Calculated properties

* Na₂PoI₆ (space group P3̄1m, No. 162): a fit to the RPA's screening (on r2SCAN's bands) range-separation parameter μ 1.09 Å⁻¹
* KSi (space group I4̄3m, No. 217): a fit to the RPA's screening (on r2SCAN's bands) range-separation parameter μ 0.86 Å⁻¹
* RbCd2Zn2Sb3 (space group P63/mmc): a fit to the RPA's screening (on r2SCAN's bands) range-separation parameter μ 1.13 Å⁻¹
* Li₂CuVS₄ (space group I4̄, No. 82): a fit to the RPA's screening (on r2SCAN's bands) range-separation parameter μ 1.19 Å⁻¹